{"compound": "KMgUCl6", "space_group": "P-31c", "method": "HSE06", "calculated VBM–CBM gap [eV]": 3.27}
{"compound": "Co3RhSb4", "space_group": "P2/m", "method": "HSE06", "calculated VBM–CBM gap [eV]": 0.00}
{"compound": "Na3Mn2PuS6", "space_group": "C2/m", "method": "r2SCAN", "calculated VBM–CBM gap [eV]": 0.00}
{"compound": "C4H8BNaO4", "space_group": "C2/c", "method": "GW (G0W0 from r2SCAN)", "calculated VBM–CBM gap [eV]": 8.25}
{"compound": "BaAg2SnSe3S", "space_group": "P1", "method": "HSE06", "calculated VBM–CBM gap [eV]": 0.98}
{"compound": "Mg2Pt9Ge", "space_group": "P4/mmm", "method": "HSE06", "calculated VBM–CBM gap [eV]": 0.00}
{"compound": "NaYZnCl6", "space_group": "P-31c", "method": "HSE06", "calculated VBM–CBM gap [eV]": 5.95}
{"compound": "C12H24MnN10O10", "space_group": "P-1", "method": "HSE06", "calculated VBM–CBM gap [eV]": 3.82}